Calculated properties

Compound & Symmetry & Functional & Bulk modulus B$_{0}$ [GPa] \\
\hline
hexagonal Au$_{3}$Nb$_{4}$ & P6/mmm & MACE-MPA-0 (machine-learned potential) & 189 \\